Calculated properties

r2SCAN predicts that Mo Σ7 (321)[-111] symmetric tilt GB (bcc) containing Cl (solute coverage of one atom per 0.93 nm²) (remark: not checked against measurements) has a free-surface segregation energy from a substitutional site in bulk Mo (negative if bound) (solute left where the cleavage finds it) of -6.14 eV.

transition-state theory on r2SCAN+rVV10 predicts that the reaction [C5H4N]* + MoO2Cl2 → Cl* + [C5H4N]MoO2Cl* at a full inhibitor layer of pyridine (bound by pyridine → C5H4N* + ½ H2; 4.7 per nm²) on bare Cu(111) (1.48 nm² cell, gas at 10 Pa) (remark: not checked against measurements; from a constrained structure, not a true saddle; the adsorbed precursor is ionized, so this holds only at about one per cell; the product can fall back, so it assumes a further step that takes 1 s; with estimated vibrations) has a log10 of the net rate per site in s⁻¹, ignoring competing reactions (250 °C) of -14.8, a log10 of the net rate per site in s⁻¹, ignoring competing reactions (400 °C) of -14.3 and a log10 of the net rate per site in s⁻¹, ignoring competing reactions (550 °C) of -14.0.

r2SCAN ΔSCF on r2SCAN+rVV10 geometries gives a C atom (bonded to H, O and 2 C) of intact adsorbed iPrOH on monoclinic ZrO2(-111) hydroxylated to 4.5 bridged OH groups/nm² (0.75 nm⁻² coverage) (remark: its lab check passed, but had no case like this; a bond of the surface opens) a core-level C 1s binding energy (from the vacuum level of the adsorbate-free surface, calibrated to one measured line) of 291.37 eV.

LDA predicts that tetragonal (P42/nmc) HfO2 co-doped with 6.25 at.% Al and 6.25 at.% P (cation basis) (cell and ions relaxed to zero stress, single Hf28Al2P2O64 SQS cell) (remark: the same calculation in r2SCAN+rVV10 missed its lab check; the tetragonal cell is distorted, and is tetragonal only on average) has a mean static permittivity (at fixed strain) of 28.5, a lowest principal static permittivity (at fixed strain) of 19.0, a middle principal static permittivity (at fixed strain) of 29.2 and a highest principal static permittivity (at fixed strain) of 37.1.

harmonic transition-state theory on rev-vdW-DF2 predicts that the reaction tmm* → CH2C(CH)CH2* + H* on Ru(0001) (tmm: trimethylenemethane) (remark: this method missed its lab check on barriers) has a log10 of the forward rate constant in s⁻¹ (200 °C) of 6.4, a log10 of the forward rate constant in s⁻¹ (300 °C) of 7.6, a log10 of the forward rate constant in s⁻¹ (400 °C) of 8.4 and a log10 of the backward rate constant in s⁻¹ (300 °C, per site at unit coverages) of 7.9.

r2SCAN predicts that a Zn atom (bonded to 4 O at 1.88 to 2.18 Å) in a-InGaZnO4 at a low density of 4.75 g/cm³ (quenched structure 8, no defects) (remark: such values missed their lab check; a learned potential made the glass) has a quadrupole coupling C_Q of ⁶⁷Zn of 43.7 MHz and a field-gradient asymmetry η of 0.51.

r2SCAN+rVV10 gives Si2Cl6 adsorbed on Si0.5Ge0.5(100)-(2×1), with one Cl on each dimer atom (coverage 0.82 per nm², intact) (remark: one random arrangement of the alloy) a shortest nonbonded distance from adsorbate Cl to surface Cl of 3.58 Å, a largest change in Si-Si bond length on adsorption of 0.033 Å and a largest change in Si-Cl bond length on adsorption of 0.005 Å.

r2SCAN ΔSCF predicts that the S–Zr complex (SO–ZrSi) in quartz (SiO2) [P3221] (charge 0, atom: O with 1 Si at 1.60 Å and 1 Zr at 1.94 Å, 1.9 Å from the defect) (remark: such values missed their lab check) has a core-level O 1s binding-energy shift (relative to the perfect crystal) of -1.12 eV, an initial-state part of the O 1s shift (relative to the perfect crystal) of -0.37 eV and a final-state (screening) part of the O 1s shift (relative to the perfect crystal) of -0.75 eV.

r2SCAN on r2SCAN+rVV10 geometries predicts that F in place of O at the 180° domain wall on (100) in polar orthorhombic (Pca21) Hf0.5Zr0.5O2 (with the tetragonal pattern reversed and the polar layers in register, cations ordered in planes that alternate along c, charge +1, defect at (0.25, 0.75, 0.25) of the non-polar parent's cell, 3-fold O site, one defect per 51 Å² of wall, wall moving with oxygen crossing the cation plane) (remark: not checked against measurements; uncorrected for its images' field, which can attract the wall) has a barrier for the wall to step through the defect (easier direction) of 0.004 eV, a barrier for the wall to step through the defect (harder direction) of 0.291 eV, a highest overall climb for the wall to pass the defect (easier direction) of 0.416 eV and a highest overall climb for the wall to pass the defect (harder direction) of 0.429 eV.

rev-vdW-DF2 predicts that the reaction Ti(cyclo[CCHCHCHCHCH])(C6H6)* → Ti(C6H6)* + cyclo[CCHCHCHCHCH]* on N/Ti-terminated TiN(100) (remark: this method puts whole depositions too far uphill) has a reaction energy (each species adsorbed separately) of 1.29 eV.

r2SCAN gives YCu2Si2 [I4/mmm] (remark: not checked against measurements) a share of the projected density of states at the Fermi level (Cu s orbitals) of 1 %, a share of the projected density of states at the Fermi level (Cu p orbitals) of 6 % and a share of the projected density of states at the Fermi level (Cu d orbitals) of 16 %.

PBEsol gives the band of the O-H stretch of hydrogen-bonded OH bonded to Ge (one mode per cell) at the reacting site after the step O-H* + Hf(NMe2)4 → O-Hf(NMe2)3* + HNMe2 on Ge(100)-(2×1) surface made up of H–Ge–Ge–OH dimers with all OH groups on one side of the row (simulation cell of 1.3 nm²) (remark: not checked against measurements; the product may have lower forms; rough, from few k-points) an infrared intensity (per cell, summed over both in-plane directions) of 1400 km/mol.

r2SCAN predicts that an In atom (bonded to 5 O; 3.52 Å from the defect) at an O vacancy (charge 0; the missing O was bonded to 3 In; nearest metals In at 1.7 Å, In at 1.9 Å, In at 2.6 Å, Ga at 3.4 Å and Ga at 3.5 Å) in amorphous In-Ga-O with In:Ga = 1:1 (remark: not checked against measurements; a learned potential made the glass; with the core hole its sign may differ) has an initial-state In 1s binding-energy shift (relative to its element's mean in the defect-free film) of 0.08 eV and an initial-state In 1s binding-energy shift (relative to the same atom without the defect) of 0.01 eV.

r2SCAN+rVV10 predicts that the reaction Si-C + NH3 → Si-NH2 + H-C of one molecule with one Si-C bond in hydrogenated amorphous SiCN with 39 atomic percent hydrogen (simulated as Si36N22C28H54) (post-reaction structure, single representative site, starting from Si-C length 1.85 Å, attacked Si coordination 1 N + 3 C, leaving C coordination 1 H + 3 Si, angles at C of 104, 111 and 116 deg to the bond) (remark: the glass is a bond-switching model; other bonds change too) has a Bader charge of the attacked Si of 2.89 e, a Bader charge of the leaving C of -1.34 e, a Bader charge of the molecule's N of -1.64 e and a Bader charge of the transferred H of -0.05 e.

r2SCAN predicts that a free-standing 1.1 nm thick (111) film of Rh [Fm-3m] (5 atomic layers) (remark: not checked against measurements; magnetic here, unlike the bulk, perhaps spuriously) has an excess energy over the bulk crystal (0 K) of 0.347 eV/atom and an excess energy per nominal surface area (0 K) of 2.22 J/m².

r2SCAN predicts that N substituting for O (NO) in rock-salt MgO (charge-neutral, 1 unpaired spin) has a displacement of N from the lattice site of 0.00 Å.

r2SCAN-D4/SMD//B3LYP-D4 gives the aqueous cleavage of the Si-O bond of Si(OSi(OH)3)2F-OSi(OH)3 (a cluster model of SiO2) by acid hydrolysis with H3O⁺ (3 further explicit waters, etchant at 1 mol/L, associative path) (remark: this method missed its lab check; the change with temperature is unreliable; probably too high, as the hydronium must stay beside the bond) a log10 of the Eyring rate per bond in s⁻¹ (80 °C, 1 mol/L of etchant) of -1.6 and a log10 of the Eyring rate per bond in s⁻¹ (160 °C, 1 mol/L of etchant) of -1.0.

r2SCAN gives interstitial K in β-Ga2O3 [C2/m] (in the lowest form on its migration path) (remark: a rival form or path lies close; not checked against measurements) a relaxation volume (charge +1, Fermi level at the valence band top) of 21.3 Å³ and a relaxation volume (charge +1, Fermi level at the conduction band bottom) of 28.5 Å³.

r2SCAN + spin-orbit coupling predicts that LaRu2As2 [I4/mmm] (structure optimized with r2SCAN) has a product ρλ of resistivity and mean free path (constant mean free path, along a) of 21.9 ×10⁻¹⁶ Ω m², a product ρλ of resistivity and mean free path (constant mean free path, along c) of 9.25 ×10⁻¹⁶ Ω m² and a product ρλ of resistivity and mean free path (constant mean free path, from the conductivity's mean over directions) of 15.0 ×10⁻¹⁶ Ω m².

HSE06 gives interstitial Ag (Ag_i) in o-HfO2 [Pca21] (using elemental reference phases for the atomic chemical potentials) (remark: a lower state may be missing; not checked against measurements) a formation energy with Fermi level in mid gap of 6.31 eV, a most stable charge with Fermi level in mid gap of 1 e, a formation energy with Fermi level at valence band top (charge +3) of 1.30 eV, a formation energy with Fermi level at valence band top (charge +2) of 2.03 eV, a formation energy with Fermi level at valence band top (charge +1) of 3.27 eV and a formation energy with Fermi level at valence band top (charge -1) of 12.31 eV.

ωB97M-V/SMD//B3LYP-D4 predicts that the aqueous cleavage of the Si-N bond of SiF3-N(SiH3)2 (a cluster model of silicon nitride) by acid hydrolysis with H3O⁺ (3 further explicit waters, etchant at 1 mol/L, associative path) (remark: this method missed its lab check) has a Gibbs energy of the reactant complex relative to the separated reactants (25 °C) of 37.0 kJ/mol, a Gibbs energy of the first transition state relative to the separated reactants (Si-O forms, 25 °C) of 56.4 kJ/mol, a Gibbs energy of the first intermediate relative to the separated reactants (adduct, 25 °C) of 54.3 kJ/mol, a Gibbs energy of the second intermediate relative to the separated reactants (adduct, 25 °C) of 58.4 kJ/mol, a Gibbs energy of the third transition state relative to the separated reactants (H transfer, 25 °C) of 70.7 kJ/mol and a Gibbs energy of the third intermediate relative to the separated reactants (adduct, 25 °C) of 31.2 kJ/mol.

RPBE on rescaled rev-vdW-DF2 geometries predicts that Rh in place of one Sc atom 2.6 Å below the Al/Sc-terminated Al3Sc(111) surface (remark: the same calculation in rev-vdW-DF2 missed its lab check on pure metals) has a substitution energy (Rh taken from solid Rh, Sc returned to solid Sc) of 0.24 eV and a segregation energy (from the like site 4.9 Å deep, negative if this site is favored) of -0.56 eV.

r2SCAN gives an isolated 3.11 nm thick (110) slab of CuAl2 [I4/mcm] (29-layer slab, Al-terminated on both sides, outermost Al–Al interlayer spacing 1.35 Å before relaxation, transport along [001] at 300 K, projected onto atomic spheres) a share of the ballistic conductance (layer 25 from the top, Al) of 3.0 %, a share of the ballistic conductance (layer 26 from the top, Al) of 1.4 %, a share of the ballistic conductance (layer 27 from the top, Cu) of 7.7 %, a share of the ballistic conductance (layer 28 from the top, Al) of 1.4 % and a share of the ballistic conductance (layer 29 from the top, Al) of 3.3 %.

r2SCAN with a full core hole gives an O atom (neighbours Ga at 1.83 Å (which has 4 O), Ga at 1.87 Å (4 O), In at 2.27 Å (6 O); 2.13 Å from the defect) at an O vacancy (charge +2; the missing O was bonded to 1 In and 2 Ga; nearest metals Ga at 2.0 Å, Ga at 2.1 Å, In at 2.2 Å, Ga at 3.2 Å and In at 3.2 Å) in amorphous In-Ga-O with In:Ga = 3:1 (spectrum broadened by 1 eV, photon energies calibrated using the experimental ZnO peak) (remark: not checked against measurements; a learned potential made the glass) a peak cross-section of the O K-edge absorption (1st of 2 peaks) of 1.11 Mb and a peak cross-section of the O K-edge absorption (2nd of 2 peaks) of 0.66 Mb.

HSE06-D3(BJ)//r2SCAN+rVV10 gives the ligand transfer F* + SiCl2(CH3)2 → Cl* + SiFCl(CH3)2, which hands Cl to a top Sn atom (originally bonded to 6 F) on SnF4 surface with (001) orientation (cell area 1.65 nm²) (remark: not checked against measurements) an adsorption energy before reaction (negative if bound) of -0.20 eV, a reaction energy (from the separated reactants to the separated products) of -0.80 eV, a reaction energy (from the separated reactants to the adsorbed products, before desorption) of -1.24 eV and a desorption energy of the gaseous product of 0.44 eV.

BEEF-vdW on rescaled rev-vdW-DF2 geometries predicts that I-doped Ta(110) (one substitutional I in the topmost layer) (I moves off-site on relaxation) (remark: the same calculation in rev-vdW-DF2 missed its lab check on pure metals) has a substitution energy (I taken from gaseous HI minus ½ H2, Ta returned to solid Ta) of -1.50 eV and a segregation energy (from the like site 4.6 Å deep, negative if this site is favored) of -3.58 eV.

ωB97M-V//ωB97X-D3(BJ) predicts that gas-phase elimination of an atomic bromine anion from BiBr3⁻ to leave BiBr2 (remark: not checked against measurements) has a dissociation energy at 0 K of 1.67 eV.

r2SCAN predicts that an O atom (neighbours Zn at 1.91 Å (which has 4 O), Zn at 1.94 Å (4 O), In at 2.01 Å (5 O); 3.25 Å from the defect) at an O vacancy (charge +2; the missing O was bonded to 1 In, 1 Ga and 1 Zn; nearest metals Zn at 2.2 Å, In at 2.2 Å, Ga at 2.3 Å, Zn at 3.3 Å and In at 3.4 Å) in amorphous In-Ga-Zn-O (In:Ga:Zn = 4:2:3) (remark: not checked against measurements; a learned potential made the glass; without the cell's charged background, about 0.2 eV higher per unit of positive charge; with the core hole its sign may differ) has an initial-state O 1s binding-energy shift (relative to its element's mean in the defect-free film) of -0.90 eV and an initial-state O 1s binding-energy shift (relative to the same atom without the defect) of -1.37 eV.

LAK on r2SCAN geometries predicts that an O atom (bonded to 1 In and 2 Zn; 3.02 Å from the defect) at an O vacancy (charge 0; the missing O was bonded to 1 In, 1 Ga and 1 Zn; nearest metals Ga at 1.5 Å, Zn at 1.7 Å, In at 2.4 Å, Zn at 3.2 Å and In at 3.7 Å) in amorphous In-Ga-Zn-O (In:Ga:Zn = 5:1:6) (remark: such values missed their lab check; a learned potential made the glass; the sign means little, as η is near 1) has a quadrupole coupling C_Q of ¹⁷O of -2.26 MHz.

RPBE on rescaled r2SCAN geometries (VASP) predicts that Ca_Al at the ISF on the (111) plane in Al [Fm-3m] (remark: not checked against measurements) has a segregation energy (on the site nearest the fault plane, negative if bound) of -0.214 eV.

r2SCAN+rVV10 predicts that a C atom (bonded to 3 H and Ga; one of 3 alike) of intact adsorbed GaMe3 on amorphous Si3N4 with 4.3 NH2 and 4.3 NH per nm² (coverage 0.86 per nm²) (remark: one small patch, and a learned potential made the glass; the surface is metastable, as it has a lower form) has a shortest bond length C-H of 1.09 Å, a longest bond length C-H of 1.10 Å, a bond length C-Ga of 1.98 Å and a height above the adsorbate-free surface's top heavy atom of 0.0 Å.

RPBE//rev-vdW-DF2 predicts that the reaction CCHCHC(C)CHC* → CCHCHCCHC* + C* on Ir(111) (remark: the saddle is mainly another motion than the bond's breaking) has an activation barrier from the adsorbed reactant of 1.61 eV.